Relaxed structures from a DFT study of these cases:
- HfCl4 adsorbed on a full inhibitor layer of benzenethiol (bound by PhSH → C6H5S* + ½ H2; 1.9 per nm²) on bare Ru(0001)
- the reaction HfCl4 → HfCl3* + Cl* at a full inhibitor layer of benzenethiol (bound by PhSH → C6H5S* + ½ H2; 1.9 per nm²) on bare Ru(0001)
- HfCl4 adsorbed on a full inhibitor layer of benzenethiol (bound by PhSH → C6H5S* + ½ H2; 1.9 per nm²), less one molecule per cell, on bare Ru(0001)
- the reaction HfCl4 → HfCl3* + Cl* at a full inhibitor layer of benzenethiol (bound by PhSH → C6H5S* + ½ H2; 1.9 per nm²), less one molecule per cell, on bare Ru(0001)

They can include metastable forms and reference structures, such as a clean host or a free molecule. Learned potentials proposed many of the starting structures, and made any amorphous part.

A slab (C18Cl4H15HfRu100S3), relaxed in r2SCAN+rVV10 with the first 50 atoms held:
141
Lattice="13.485 0 0 -6.7425 11.6784 0 0 0 27.5" pbc="T T F"
Ru 0 1.557 6
Ru 2.697 1.557 6
Ru 5.394 1.557 6
Ru 8.091 1.557 6
Ru 10.788 1.557 6
Ru -1.349 3.893 6
Ru 1.348 3.893 6
Ru 4.045 3.893 6
Ru 6.742 3.893 6
Ru 9.439 3.893 6
Ru -2.697 6.229 6
Ru 0 6.229 6
Ru 2.697 6.229 6
Ru 5.394 6.229 6
Ru 8.091 6.229 6
Ru -4.046 8.564 6
Ru -1.349 8.564 6
Ru 1.348 8.564 6
Ru 4.045 8.564 6
Ru 6.742 8.564 6
Ru -5.394 10.9 6
Ru -2.697 10.9 6
Ru 0 10.9 6
Ru 2.697 10.9 6
Ru 5.394 10.9 6
Ru 1.348 0.779 8.126
Ru 4.045 0.779 8.126
Ru 6.742 0.779 8.126
Ru 9.439 0.779 8.126
Ru 12.136 0.779 8.126
Ru 0 3.114 8.126
Ru 2.697 3.114 8.126
Ru 5.394 3.114 8.126
Ru 8.091 3.114 8.126
Ru 10.788 3.114 8.126
Ru -1.349 5.45 8.126
Ru 1.348 5.45 8.126
Ru 4.045 5.45 8.126
Ru 6.742 5.45 8.126
Ru 9.439 5.45 8.126
Ru -2.697 7.786 8.126
Ru 0 7.786 8.126
Ru 2.697 7.786 8.126
Ru 5.394 7.786 8.126
Ru 8.091 7.786 8.126
Ru -4.046 10.121 8.126
Ru -1.349 10.121 8.126
Ru 1.348 10.121 8.126
Ru 4.045 10.121 8.126
Ru 6.742 10.121 8.126
Ru -0.016 1.568 10.238
Ru 5.396 1.563 10.243
Ru 10.771 1.555 10.242
Ru 1.355 3.892 10.236
Ru -2.702 6.228 10.205
Ru 0.004 6.227 10.245
Ru 2.692 6.211 10.237
Ru 1.349 8.566 10.219
Ru 4.062 8.571 10.233
Ru -5.392 10.9 10.22
Ru -2.708 10.891 10.237
Ru 2.687 10.901 10.249
Ru 8.086 1.549 10.253
Ru 2.693 1.57 10.254
Ru -1.358 3.889 10.272
Ru 4.044 3.891 10.253
Ru 6.741 3.889 10.254
Ru 9.43 3.913 10.259
Ru 5.382 6.233 10.251
Ru 8.117 6.227 10.272
Ru -4.052 8.572 10.252
Ru -1.347 8.565 10.255
Ru 6.748 8.576 10.258
Ru 0.004 10.9 10.257
Ru 5.396 10.891 10.267
Ru 12.118 0.735 12.301
Ru 1.399 0.79 12.331
Ru 4.053 0.753 12.287
Ru 6.746 0.797 12.271
Ru 9.445 0.77 12.282
Ru 5.402 3.107 12.271
Ru 8.042 3.1 12.348
Ru 10.77 3.073 12.303
Ru 1.321 5.428 12.271
Ru 6.731 5.433 12.267
Ru -1.324 5.472 12.302
Ru 4.082 5.489 12.342
Ru 2.652 7.742 12.302
Ru 5.409 7.738 12.294
Ru -2.694 7.815 12.325
Ru 0 7.804 12.277
Ru -4.059 10.109 12.299
Ru -1.396 10.138 12.309
Ru -0.04 3.161 12.398
Ru 2.753 3.167 12.397
Ru 8.08 7.805 12.37
Ru 1.302 10.128 12.369
Ru 4.035 10.129 12.4
Ru 6.774 10.178 12.355
Ru 9.4 5.417 12.502
C 8.988 4.101 14.044
S -2.592 6.319 14.044
S 4.606 6.709 14.326
C 3.413 8.048 14.348
S 6.311 11.532 14.307
C 2.071 1.201 14.441
C 0.66 1.265 14.374
C 2.002 7.853 14.4
C 1.137 9.029 14.417
C 2.836 2.439 14.492
C -0.027 2.543 14.48
C 0.724 3.748 14.485
C 2.177 3.699 14.481
H 11.066 3.655 14.493
C 7.665 3.852 14.536
H 6.889 4.623 14.459
C 3.983 9.381 14.484
C 1.687 10.343 14.504
C 3.125 10.507 14.523
Cl -1.748 11.163 14.524
C 10.035 3.315 14.626
H 2.535 0.304 14.811
H 1.594 6.916 14.766
Cl 7.992 7.682 14.85
H 0.122 8.889 14.774
Hf -3.398 8.994 14.823
H 3.844 2.381 14.889
H -1.008 2.521 14.93
H 0.242 4.642 14.87
H 2.715 4.562 14.854
H 4.976 9.447 14.915
H 1.075 11.134 14.919
H 3.526 11.441 14.9
C 9.774 2.306 15.55
C 7.422 2.802 15.455
H 6.415 2.653 15.829
C 8.462 2.03 15.944
H 10.6 1.761 15.996
Cl -1.678 8.343 16.36
Cl -4.509 10.323 16.468
H 8.263 1.253 16.672

A slab (C18Cl4H15HfRu100S3), relaxed in r2SCAN+rVV10 with the first 50 atoms held:
141
Lattice="13.485 0 0 -6.7425 11.6784 0 0 0 27.5" pbc="T T F"
Ru 0 1.557 6
Ru 2.697 1.557 6
Ru 5.394 1.557 6
Ru 8.091 1.557 6
Ru 10.788 1.557 6
Ru -1.349 3.893 6
Ru 1.348 3.893 6
Ru 4.045 3.893 6
Ru 6.742 3.893 6
Ru 9.439 3.893 6
Ru -2.697 6.229 6
Ru 0 6.229 6
Ru 2.697 6.229 6
Ru 5.394 6.229 6
Ru 8.091 6.229 6
Ru -4.046 8.564 6
Ru -1.349 8.564 6
Ru 1.348 8.564 6
Ru 4.045 8.564 6
Ru 6.742 8.564 6
Ru -5.394 10.9 6
Ru -2.697 10.9 6
Ru 0 10.9 6
Ru 2.697 10.9 6
Ru 5.394 10.9 6
Ru 1.348 0.779 8.126
Ru 4.045 0.779 8.126
Ru 6.742 0.779 8.126
Ru 9.439 0.779 8.126
Ru 12.136 0.779 8.126
Ru 0 3.114 8.126
Ru 2.697 3.114 8.126
Ru 5.394 3.114 8.126
Ru 8.091 3.114 8.126
Ru 10.788 3.114 8.126
Ru -1.349 5.45 8.126
Ru 1.348 5.45 8.126
Ru 4.045 5.45 8.126
Ru 6.742 5.45 8.126
Ru 9.439 5.45 8.126
Ru -2.697 7.786 8.126
Ru 0 7.786 8.126
Ru 2.697 7.786 8.126
Ru 5.394 7.786 8.126
Ru 8.091 7.786 8.126
Ru -4.046 10.121 8.126
Ru -1.349 10.121 8.126
Ru 1.348 10.121 8.126
Ru 4.045 10.121 8.126
Ru 6.742 10.121 8.126
Ru 8.098 1.547 10.247
Ru -0.02 1.569 10.227
Ru 2.708 1.563 10.219
Ru 5.402 1.568 10.245
Ru 10.777 1.556 10.248
Ru 9.44 3.881 10.221
Ru -2.676 6.238 10.226
Ru 2.695 6.208 10.227
Ru 8.075 6.241 10.238
Ru -1.343 8.573 10.25
Ru 1.34 8.57 10.223
Ru 4.064 8.572 10.24
Ru -5.395 10.879 10.237
Ru -0.013 10.903 10.247
Ru -1.354 3.89 10.271
Ru 1.357 3.889 10.274
Ru 4.054 3.881 10.25
Ru 6.746 3.89 10.276
Ru 0.005 6.233 10.27
Ru 5.392 6.235 10.27
Ru -4.049 8.558 10.27
Ru 6.744 8.563 10.253
Ru -2.697 10.901 10.274
Ru 2.698 10.898 10.274
Ru 5.4 10.897 10.27
Ru 12.129 0.729 12.348
Ru 1.335 0.77 12.25
Ru 6.744 0.78 12.288
Ru 9.43 0.772 12.294
Ru -0.004 3.144 12.306
Ru 2.703 3.135 12.349
Ru 5.412 3.104 12.296
Ru 10.809 3.101 12.347
Ru -1.315 5.436 12.304
Ru 1.326 5.431 12.309
Ru 6.736 5.438 12.309
Ru 4.096 5.461 12.346
Ru 9.445 5.467 12.256
Ru -2.731 7.818 12.348
Ru -0.018 7.773 12.343
Ru 2.715 7.774 12.266
Ru -4.027 10.119 12.309
Ru -1.348 10.137 12.293
Ru 4.039 10.133 12.312
Ru 6.7 10.137 12.348
Ru 4.081 0.772 12.363
Ru 8.075 3.086 12.367
Ru 5.407 7.734 12.351
Ru 8.132 7.814 12.353
Ru 1.335 10.153 12.362
C 1.239 0.718 14.349
C 1.291 2.156 14.329
C 10.664 4.82 14.333
C 8.191 4.877 14.337
S 4.381 6.77 14.323
C 1.551 7.035 14.331
S -4.018 7.393 14.318
C 2.858 9.131 14.336
S 6.407 11.509 14.309
C -4.268 11.664 14.332
C 9.444 5.583 14.355
C 2.828 7.696 14.365
C 3.738 0.663 14.502
C 3.759 2.093 14.497
C 9.378 2.712 14.494
C 2.544 2.859 14.492
C 8.149 3.443 14.509
C 10.649 3.382 14.489
C 0.314 7.774 14.477
C 0.372 9.212 14.471
C 1.637 9.887 14.523
H 0.368 2.7 14.568
H -1.889 5.349 14.569
H 7.289 5.451 14.587
H 1.53 5.965 14.574
H 3.81 9.62 14.577
H -4.315 10.595 14.578
H 1.694 10.957 14.724
H 9.363 1.679 14.83
H 4.666 2.591 14.832
H -0.516 9.753 14.792
H 4.56 0.124 14.952
H 11.49 2.891 14.964
H 7.275 2.993 14.964
H 2.547 3.835 14.963
H -0.528 7.298 14.967
Cl 6.739 0.468 16.376
Cl 3.79 11.49 16.693
Hf 1.668 10.777 17.292
Cl 1.397 8.491 17.583
Cl 1.565 11.486 19.481

A slab (C18Cl4H15HfRu100S3), relaxed in r2SCAN+rVV10 with the first 50 atoms held:
141
Lattice="13.485 0 0 -6.7425 11.6784 0 0 0 27.5" pbc="T T F"
Ru 0 1.557 6
Ru 2.697 1.557 6
Ru 5.394 1.557 6
Ru 8.091 1.557 6
Ru 10.788 1.557 6
Ru -1.349 3.893 6
Ru 1.348 3.893 6
Ru 4.045 3.893 6
Ru 6.742 3.893 6
Ru 9.439 3.893 6
Ru -2.697 6.229 6
Ru 0 6.229 6
Ru 2.697 6.229 6
Ru 5.394 6.229 6
Ru 8.091 6.229 6
Ru -4.046 8.564 6
Ru -1.349 8.564 6
Ru 1.348 8.564 6
Ru 4.045 8.564 6
Ru 6.742 8.564 6
Ru -5.394 10.9 6
Ru -2.697 10.9 6
Ru 0 10.9 6
Ru 2.697 10.9 6
Ru 5.394 10.9 6
Ru 1.348 0.779 8.126
Ru 4.045 0.779 8.126
Ru 6.742 0.779 8.126
Ru 9.439 0.779 8.126
Ru 12.136 0.779 8.126
Ru 0 3.114 8.126
Ru 2.697 3.114 8.126
Ru 5.394 3.114 8.126
Ru 8.091 3.114 8.126
Ru 10.788 3.114 8.126
Ru -1.349 5.45 8.126
Ru 1.348 5.45 8.126
Ru 4.045 5.45 8.126
Ru 6.742 5.45 8.126
Ru 9.439 5.45 8.126
Ru -2.697 7.786 8.126
Ru 0 7.786 8.126
Ru 2.697 7.786 8.126
Ru 5.394 7.786 8.126
Ru 8.091 7.786 8.126
Ru -4.046 10.121 8.126
Ru -1.349 10.121 8.126
Ru 1.348 10.121 8.126
Ru 4.045 10.121 8.126
Ru 6.742 10.121 8.126
Ru 8.098 1.547 10.248
Ru -0.021 1.57 10.225
Ru 2.707 1.564 10.218
Ru 5.4 1.569 10.243
Ru 10.777 1.555 10.248
Ru 4.054 3.881 10.249
Ru 9.44 3.877 10.213
Ru -2.675 6.238 10.225
Ru 2.696 6.208 10.226
Ru 8.073 6.241 10.236
Ru 1.337 8.572 10.22
Ru 4.067 8.574 10.24
Ru -5.394 10.879 10.239
Ru -0.013 10.9 10.246
Ru -1.353 3.891 10.269
Ru 1.357 3.89 10.273
Ru 6.744 3.891 10.275
Ru 0.004 6.234 10.271
Ru 5.393 6.236 10.271
Ru -4.049 8.561 10.276
Ru -1.345 8.572 10.26
Ru 6.747 8.563 10.261
Ru -2.698 10.901 10.275
Ru 2.697 10.898 10.275
Ru 5.403 10.897 10.272
Ru 9.444 5.457 12.229
Ru 12.131 0.73 12.344
Ru 1.336 0.773 12.25
Ru 6.74 0.779 12.283
Ru 9.428 0.77 12.296
Ru 0 3.145 12.307
Ru 5.409 3.106 12.296
Ru 10.814 3.099 12.347
Ru -1.316 5.435 12.306
Ru 1.327 5.433 12.307
Ru 6.733 5.437 12.312
Ru 4.094 5.465 12.345
Ru -0.014 7.775 12.345
Ru 2.715 7.778 12.258
Ru -4.028 10.116 12.312
Ru -1.346 10.14 12.299
Ru 4.041 10.136 12.314
Ru 4.077 0.772 12.353
Ru 2.706 3.142 12.354
Ru 8.071 3.084 12.366
Ru 5.407 7.734 12.352
Ru -2.726 7.816 12.352
Ru 8.129 7.81 12.36
Ru 6.702 10.139 12.353
Ru 1.336 10.155 12.366
C 2.481 0.05 14.329
C 1.23 0.755 14.349
C 1.256 2.195 14.328
C 8.187 4.813 14.333
C 10.67 4.771 14.314
C 9.441 5.52 14.317
S 4.366 6.782 14.315
C 1.539 7.053 14.332
S -4.016 7.32 14.334
C 2.846 9.153 14.343
S 6.406 11.527 14.31
C 2.816 7.716 14.356
C 3.736 0.749 14.491
C 3.725 2.182 14.489
C 9.397 2.66 14.486
C 2.497 2.917 14.498
C 10.662 3.339 14.488
C 8.161 3.381 14.511
C 0.308 7.796 14.485
C 0.375 9.232 14.484
C 1.629 9.917 14.504
H 0.325 2.723 14.57
H -1.896 5.311 14.573
H 7.29 5.384 14.604
H 1.519 5.983 14.571
H 3.798 9.636 14.597
H -4.282 10.659 14.572
H 9.389 1.622 14.814
H 4.622 2.703 14.818
H -0.508 9.769 14.816
H 4.56 0.227 14.962
H 7.289 2.925 14.965
H 11.509 2.854 14.96
H 2.482 3.901 14.951
H -0.544 7.324 14.963
H 1.688 10.901 14.955
Cl 7.004 8.527 16.43
Cl -2.585 9.552 16.502
Hf -4.307 8.07 17.102
Cl 9.743 5.836 17.455
Cl -4.476 8.727 19.321

A slab (C18H15Ru100S3), relaxed in r2SCAN+rVV10 with the first 50 atoms held:
136
Lattice="13.485 0 0 -6.7425 11.6784 0 0 0 22.5" pbc="T T F"
Ru 0 1.557 6
Ru 2.697 1.557 6
Ru 5.394 1.557 6
Ru 8.091 1.557 6
Ru 10.788 1.557 6
Ru -1.349 3.893 6
Ru 1.348 3.893 6
Ru 4.045 3.893 6
Ru 6.742 3.893 6
Ru 9.439 3.893 6
Ru -2.697 6.229 6
Ru 0 6.229 6
Ru 2.697 6.229 6
Ru 5.394 6.229 6
Ru 8.091 6.229 6
Ru -4.046 8.564 6
Ru -1.349 8.564 6
Ru 1.348 8.564 6
Ru 4.045 8.564 6
Ru 6.742 8.564 6
Ru -5.394 10.9 6
Ru -2.697 10.9 6
Ru 0 10.9 6
Ru 2.697 10.9 6
Ru 5.394 10.9 6
Ru 1.348 0.779 8.126
Ru 4.045 0.779 8.126
Ru 6.742 0.779 8.126
Ru 9.439 0.779 8.126
Ru 12.136 0.779 8.126
Ru 0 3.114 8.126
Ru 2.697 3.114 8.126
Ru 5.394 3.114 8.126
Ru 8.091 3.114 8.126
Ru 10.788 3.114 8.126
Ru -1.349 5.45 8.126
Ru 1.348 5.45 8.126
Ru 4.045 5.45 8.126
Ru 6.742 5.45 8.126
Ru 9.439 5.45 8.126
Ru -2.697 7.786 8.126
Ru 0 7.786 8.126
Ru 2.697 7.786 8.126
Ru 5.394 7.786 8.126
Ru 8.091 7.786 8.126
Ru -4.046 10.121 8.126
Ru -1.349 10.121 8.126
Ru 1.348 10.121 8.126
Ru 4.045 10.121 8.126
Ru 6.742 10.121 8.126
Ru 8.098 1.547 10.245
Ru -0.02 1.568 10.227
Ru 2.708 1.563 10.219
Ru 5.4 1.568 10.244
Ru 10.778 1.554 10.249
Ru 9.44 3.88 10.22
Ru -2.677 6.238 10.226
Ru 2.696 6.207 10.227
Ru 8.075 6.241 10.238
Ru 1.338 8.57 10.218
Ru 4.065 8.573 10.239
Ru -5.395 10.879 10.238
Ru -0.012 10.9 10.243
Ru -1.354 3.889 10.271
Ru 1.357 3.889 10.273
Ru 4.055 3.882 10.25
Ru 6.745 3.889 10.276
Ru 0.004 6.234 10.271
Ru 5.393 6.236 10.271
Ru -4.049 8.558 10.272
Ru -1.345 8.574 10.25
Ru 6.744 8.563 10.254
Ru -2.697 10.902 10.274
Ru 2.696 10.897 10.275
Ru 5.402 10.897 10.272
Ru 12.131 0.728 12.35
Ru 1.336 0.77 12.255
Ru 6.744 0.778 12.282
Ru 9.426 0.769 12.294
Ru -0.002 3.143 12.306
Ru 2.704 3.137 12.348
Ru 5.412 3.103 12.296
Ru 10.81 3.099 12.345
Ru -1.317 5.434 12.304
Ru 1.326 5.432 12.308
Ru 6.735 5.437 12.31
Ru 4.098 5.464 12.347
Ru 9.445 5.465 12.257
Ru -2.733 7.818 12.349
Ru -0.02 7.775 12.345
Ru 2.713 7.775 12.259
Ru -4.026 10.119 12.31
Ru -1.347 10.137 12.294
Ru 4.04 10.135 12.312
Ru 4.081 0.771 12.362
Ru 8.075 3.085 12.364
Ru 5.406 7.737 12.351
Ru 8.13 7.813 12.354
Ru 6.7 10.136 12.35
Ru 1.336 10.152 12.362
C 2.482 0.001 14.342
C 1.277 2.161 14.327
C 10.669 4.82 14.329
C 8.196 4.861 14.339
S 4.372 6.792 14.319
C 1.545 7.03 14.327
S -4.023 7.386 14.318
C 2.817 9.149 14.341
S 6.406 11.507 14.317
C 1.238 0.722 14.354
C 9.445 5.575 14.355
C 2.812 7.711 14.357
C 3.742 0.694 14.503
C 3.746 2.126 14.49
C 9.401 2.701 14.491
C 2.523 2.876 14.49
C 8.166 3.424 14.505
C 10.665 3.382 14.486
C 0.303 7.754 14.486
C 0.345 9.188 14.488
C 1.589 9.896 14.501
H 0.349 2.697 14.564
H -1.886 5.353 14.563
H 7.29 5.427 14.59
H 1.541 5.958 14.563
H 3.761 9.651 14.59
H -4.295 10.611 14.59
H 9.392 1.664 14.817
H 4.647 2.639 14.817
H -0.549 9.715 14.816
H 4.573 0.166 14.957
H 11.515 2.896 14.951
H 7.291 2.969 14.954
H 2.517 3.857 14.951
H -0.543 7.261 14.951
H 1.633 10.881 14.952

A slab (C18Cl4H15HfRu100S3), relaxed in r2SCAN+rVV10 with the first 50 atoms held:
141
Lattice="13.485 0 0 -6.7425 11.6784 0 0 0 27.5" pbc="T T F"
Ru 0 1.557 6
Ru 2.697 1.557 6
Ru 5.394 1.557 6
Ru 8.091 1.557 6
Ru 10.788 1.557 6
Ru -1.349 3.893 6
Ru 1.348 3.893 6
Ru 4.045 3.893 6
Ru 6.742 3.893 6
Ru 9.439 3.893 6
Ru -2.697 6.229 6
Ru 0 6.229 6
Ru 2.697 6.229 6
Ru 5.394 6.229 6
Ru 8.091 6.229 6
Ru -4.046 8.564 6
Ru -1.349 8.564 6
Ru 1.348 8.564 6
Ru 4.045 8.564 6
Ru 6.742 8.564 6
Ru -5.394 10.9 6
Ru -2.697 10.9 6
Ru 0 10.9 6
Ru 2.697 10.9 6
Ru 5.394 10.9 6
Ru 1.348 0.779 8.126
Ru 4.045 0.779 8.126
Ru 6.742 0.779 8.126
Ru 9.439 0.779 8.126
Ru 12.136 0.779 8.126
Ru 0 3.114 8.126
Ru 2.697 3.114 8.126
Ru 5.394 3.114 8.126
Ru 8.091 3.114 8.126
Ru 10.788 3.114 8.126
Ru -1.349 5.45 8.126
Ru 1.348 5.45 8.126
Ru 4.045 5.45 8.126
Ru 6.742 5.45 8.126
Ru 9.439 5.45 8.126
Ru -2.697 7.786 8.126
Ru 0 7.786 8.126
Ru 2.697 7.786 8.126
Ru 5.394 7.786 8.126
Ru 8.091 7.786 8.126
Ru -4.046 10.121 8.126
Ru -1.349 10.121 8.126
Ru 1.348 10.121 8.126
Ru 4.045 10.121 8.126
Ru 6.742 10.121 8.126
Ru -0.016 1.565 10.238
Ru 2.685 1.57 10.247
Ru 5.399 1.564 10.237
Ru 10.776 1.552 10.243
Ru 1.353 3.893 10.231
Ru 4.042 3.889 10.248
Ru -2.703 6.228 10.205
Ru 0.003 6.226 10.246
Ru 2.691 6.211 10.236
Ru 5.382 6.232 10.245
Ru 1.35 8.568 10.22
Ru 4.06 8.569 10.23
Ru -5.388 10.896 10.227
Ru -2.711 10.888 10.237
Ru 2.69 10.9 10.249
Ru 8.095 1.551 10.257
Ru -1.358 3.889 10.275
Ru 6.741 3.887 10.252
Ru 9.43 3.911 10.26
Ru 8.121 6.225 10.271
Ru -4.055 8.573 10.267
Ru -1.35 8.573 10.257
Ru 6.749 8.575 10.258
Ru 0.009 10.902 10.254
Ru 5.398 10.89 10.265
Ru 12.121 0.728 12.303
Ru 1.399 0.792 12.332
Ru 4.057 0.765 12.266
Ru 6.721 0.781 12.284
Ru 9.451 0.76 12.285
Ru 5.394 3.125 12.264
Ru 8.044 3.099 12.342
Ru 10.773 3.069 12.301
Ru 1.319 5.428 12.27
Ru 6.731 5.43 12.26
Ru -1.327 5.471 12.3
Ru 4.081 5.485 12.334
Ru 2.65 7.74 12.302
Ru 5.405 7.734 12.288
Ru -2.684 7.808 12.321
Ru -0.002 7.803 12.273
Ru -4.049 10.101 12.341
Ru -1.388 10.132 12.307
Ru -0.037 3.158 12.399
Ru 2.749 3.17 12.387
Ru 8.061 7.785 12.377
Ru 1.31 10.116 12.369
Ru 4.044 10.126 12.405
Ru 6.779 10.175 12.353
Ru 9.4 5.402 12.51
C 9 4.079 14.052
S -2.599 6.321 14.06
Cl 5.414 0.075 14.282
S 4.591 6.682 14.319
C 3.423 8.037 14.348
S 6.345 11.532 14.299
C 2.108 1.227 14.441
C 0.695 1.266 14.381
C 2.011 7.87 14.403
C 1.172 9.065 14.422
C -0.014 2.533 14.479
C 2.845 2.482 14.488
C 2.163 3.729 14.472
H 11.09 3.655 14.474
C 0.711 3.753 14.481
H 6.897 4.562 14.479
C 4.023 9.358 14.482
C 1.752 10.363 14.5
C 3.191 10.501 14.527
C 10.064 3.304 14.621
C 7.69 3.815 14.57
H 2.603 0.335 14.784
H 2.69 4.602 14.836
H 1.584 6.94 14.765
Hf -3.623 8.802 14.773
H 0.15 8.949 14.77
H 3.856 2.448 14.879
H -0.997 2.494 14.922
H 0.214 4.638 14.867
Cl 7.825 7.497 14.862
H 5.022 9.402 14.9
H 1.157 11.173 14.901
H 3.608 11.425 14.909
C 7.476 2.779 15.508
C 9.829 2.295 15.551
H 6.478 2.628 15.905
H 10.668 1.754 15.978
C 8.529 2.014 15.978
Cl -1.71 8.64 16.207
Cl -4.613 10.302 16.337
H 8.351 1.242 16.716

A slab (C12Cl4H10HfRu100S2), relaxed in r2SCAN+rVV10 with the first 50 atoms held:
129
Lattice="13.485 0 0 -6.7425 11.6784 0 0 0 22.5" pbc="T T F"
Ru 0 1.557 6
Ru 2.697 1.557 6
Ru 5.394 1.557 6
Ru 8.091 1.557 6
Ru 10.788 1.557 6
Ru -1.349 3.893 6
Ru 1.348 3.893 6
Ru 4.045 3.893 6
Ru 6.742 3.893 6
Ru 9.439 3.893 6
Ru -2.697 6.229 6
Ru 0 6.229 6
Ru 2.697 6.229 6
Ru 5.394 6.229 6
Ru 8.091 6.229 6
Ru -4.046 8.564 6
Ru -1.349 8.564 6
Ru 1.348 8.564 6
Ru 4.045 8.564 6
Ru 6.742 8.564 6
Ru -5.394 10.9 6
Ru -2.697 10.9 6
Ru 0 10.9 6
Ru 2.697 10.9 6
Ru 5.394 10.9 6
Ru 1.348 0.779 8.126
Ru 4.045 0.779 8.126
Ru 6.742 0.779 8.126
Ru 9.439 0.779 8.126
Ru 12.136 0.779 8.126
Ru 0 3.114 8.126
Ru 2.697 3.114 8.126
Ru 5.394 3.114 8.126
Ru 8.091 3.114 8.126
Ru 10.788 3.114 8.126
Ru -1.349 5.45 8.126
Ru 1.348 5.45 8.126
Ru 4.045 5.45 8.126
Ru 6.742 5.45 8.126
Ru 9.439 5.45 8.126
Ru -2.697 7.786 8.126
Ru 0 7.786 8.126
Ru 2.697 7.786 8.126
Ru 5.394 7.786 8.126
Ru 8.091 7.786 8.126
Ru -4.046 10.121 8.126
Ru -1.349 10.121 8.126
Ru 1.348 10.121 8.126
Ru 4.045 10.121 8.126
Ru 6.742 10.121 8.126
Ru 10.777 1.546 10.203
Ru -0.022 1.569 10.24
Ru 2.708 1.564 10.224
Ru 5.396 1.567 10.248
Ru -1.352 3.898 10.248
Ru 2.693 6.198 10.226
Ru 8.09 6.227 10.248
Ru 1.331 8.577 10.221
Ru 4.071 8.58 10.235
Ru 6.756 8.565 10.24
Ru -5.391 10.886 10.235
Ru -0.012 10.908 10.243
Ru 8.096 1.557 10.257
Ru 1.352 3.886 10.274
Ru 4.054 3.88 10.253
Ru 6.744 3.892 10.27
Ru 9.44 3.9 10.263
Ru -2.689 6.222 10.271
Ru 0 6.237 10.262
Ru 5.394 6.227 10.266
Ru -4.046 8.561 10.26
Ru -1.347 8.564 10.257
Ru -2.708 10.906 10.272
Ru 2.703 10.893 10.256
Ru 5.392 10.887 10.253
Ru 2.7 7.761 12.235
Ru 1.332 0.772 12.252
Ru 6.745 0.781 12.276
Ru 9.46 0.786 12.279
Ru -0.032 3.116 12.309
Ru 5.411 3.125 12.293
Ru 10.824 3.058 12.284
Ru 1.359 5.437 12.287
Ru 6.746 5.442 12.289
Ru 9.42 5.51 12.344
Ru 5.43 7.735 12.336
Ru -2.693 7.819 12.29
Ru 0.007 7.817 12.34
Ru 8.087 7.811 12.285
Ru -4.029 10.068 12.315
Ru -1.354 10.134 12.286
Ru 6.719 10.127 12.346
Ru 12.111 0.733 12.355
Ru 4.073 0.769 12.359
Ru 2.705 3.138 12.363
Ru 8.075 3.081 12.365
Ru -1.328 5.437 12.366
Ru 4.082 5.477 12.356
Ru 3.996 10.102 12.368
Ru 1.311 10.169 12.365
C 2.509 0.045 14.347
S 4.456 6.809 14.309
C 3.007 7.883 14.337
S 6.432 11.478 14.282
C 1.246 0.728 14.355
C 1.235 2.167 14.354
C 1.691 7.326 14.35
C 3.216 9.329 14.389
C 3.747 0.773 14.505
C 3.704 2.208 14.51
C 2.46 2.913 14.518
C 0.509 8.154 14.455
C 0.728 9.595 14.504
C 2.031 10.157 14.523
H 0.29 2.66 14.611
H 1.592 6.263 14.589
H -4.233 10.651 14.581
Hf 10.291 3.772 14.654
H 4.594 2.744 14.833
Cl 7.996 2.763 14.834
Cl 9.073 5.951 14.755
Cl -1.149 5.225 14.858
H 4.132 9.677 14.869
H -0.09 10.207 14.871
H 2.164 11.168 14.899
H 4.589 0.275 14.971
H 2.418 3.902 14.959
H -0.339 7.756 15.001
Cl 11.158 2.266 16.257
